First-principles data

r²SCAN+rVV10 run on Al₂Lu (P6/mmm), element: Al finished: electric field gradient Vzz at the Al site = 1.78 10²¹ V/m², EFG asymmetry parameter η at Al = 0.00, CQ(²⁷Al) = 6.30 MHz, highest nuclear quadrupole resonance frequency of ²⁷Al = 1.89 MHz